Calculated properties

We ran r2SCAN on tetragonal GaIrNiLa2 [#129] and found that its energy width ΔE of the hyperbolic window is 0.00 eV and its mean imaginary part of the interband dielectric function from 800 to 2500 nm is 27.

When Ba2Ag3Ga5 [P-4m2] is calculated with r2SCAN, the energy width ΔE of the hyperbolic window is 0.00 eV and the mean imaginary part of the interband dielectric function from 800 to 2500 nm is 34.

When tetragonal Ta3Ca2Na2O10 [#139] is calculated with r2SCAN, the energy width ΔE of the hyperbolic window is 1.24 eV and the mean imaginary part of the interband dielectric function from 800 to 2500 nm is 1.1.

We ran r2SCAN+rVV10 on tetragonal Bi3AuPd4Sr2 [#115] and found that its energy width ΔE of the hyperbolic window is 0.00 eV and its mean imaginary part of the interband dielectric function from 800 to 2500 nm is 26.

We ran r2SCAN on LaAgGa6 [P4/mmm] and found that its energy width ΔE of the hyperbolic window is 0.00 eV and its mean imaginary part of the interband dielectric function from 800 to 2500 nm is 54.

When orthorhombic CoNi2Se4 [#74] is calculated with r2SCAN, the energy width ΔE of the hyperbolic window is 0.00 eV and the mean imaginary part of the interband dielectric function from 800 to 2500 nm is 34.

We ran r2SCAN on Ni2Al5 [C2/c] and found that its energy width ΔE of the hyperbolic window is 0.00 eV and its mean imaginary part of the interband dielectric function from 800 to 2500 nm is 43.

When tetragonal Sn2ZnY [#123] is calculated with r2SCAN, the energy width ΔE of the hyperbolic window is 0.00 eV and the mean imaginary part of the interband dielectric function from 800 to 2500 nm is 42.

We ran r2SCAN on rhombohedral RhRu3Y2 [#166] and found that its energy width ΔE of the hyperbolic window is 0.00 eV and its mean imaginary part of the interband dielectric function from 800 to 2500 nm is 60.

We ran r2SCAN on tetragonal Cu2Sr [#141] and found that its energy width ΔE of the hyperbolic window is 0.00 eV and its mean imaginary part of the interband dielectric function from 800 to 2500 nm is 26.

We ran r2SCAN on orthorhombic Sc2YS4 [#63] and found that its energy width ΔE of the hyperbolic window is 0.29 eV and its mean imaginary part of the interband dielectric function from 800 to 2500 nm is 8.1.

We ran r2SCAN on rhombohedral Al2ZnAu4Ca [#166] and found that its energy width ΔE of the hyperbolic window is 0.00 eV and its mean imaginary part of the interband dielectric function from 800 to 2500 nm is 46.